Simulation summary

| compound | symmetry | case | functional | remark | maximum zone-center phonon frequency (no LO-TO splitting) [cm^-1] |
|---|---|---|---|---|---|
| germanium selenide | - | 2D form, under an in-plane biaxial strain of +2% | DFT (PBEsol) | without LO-TO splitting | 240 |
| CdMgSSe | P3m1 | +0.75% biaxial strain in the (0001) plane | DFT (PBE) | without LO-TO splitting | 318 |
| beta1-trinickel silicide | - | under biaxial strain of +2% in the (001) plane | AM05 | without LO-TO splitting | 322 |
| hexagonal NbW3S8 | P-6m2, No. 187 | - | GFN1-xTB (tight binding) | without LO-TO splitting | 446 |
| monoclinic In2Ga5P2Sb5 | Cm, No. 8 | - | PET-OMAD-S (machine-learned potential) | without LO-TO splitting | 322 |
| Sc2InN3 | P-3m1 | +2% biaxial strain in the (0001) plane | r2SCAN+D3(BJ) | without LO-TO splitting | 617 |
| Al2AsBi | P3m1 | - | DFT (PBE) | without LO-TO splitting | 338 |
| InAuAl2P4 | Pmm2 | - | DFT (PBEsol) | without LO-TO splitting | 424 |
| trigonal Mo2SSe2Te | P3m1, No. 156 | applied [11-20]–[0001] shear of +4.5% | MACE-MPA-0+D3(BJ) (machine-learned potential) | without LO-TO splitting | 413 |
| tetragonal BaCdBiF | P4/nmm, No. 129 | uniaxial [001] strain of +1% | DFT (r2SCAN) | without LO-TO splitting | 213 |
| rhombohedral Na4HgSb2 | R-3m, No. 166 | - | DFT (PBEsol) | without LO-TO splitting | 189 |
| Hg3S2Se | P3m1 | - | DFT (PBE) | without LO-TO splitting | 259 |